DFT results

Q: What does HSE06+D3 give for MgAs2Br2 (space group R-3m)?
A: The theoretical bandgap is 1.94 eV.

Q: What does r2SCAN+rVV10, from the Fermi surface give for CsSb2O6 (space group Fd-3m)?
A: The average plasma frequency is 0.71 eV.